Calculated properties

## nickel monoaluminide (Cmmm), under +1.6% of biaxial strain in the (110) plane
SCAN results
DOS within ~0.4 eV of E_F: 0.419 states/eV per atom

## CGe4Si7 (Cm), neutral Si vacancy (site 3 of 7), 36-atom cell
r2SCAN results
DOS within ~0.4 eV of E_F: 0.144 states/eV per atom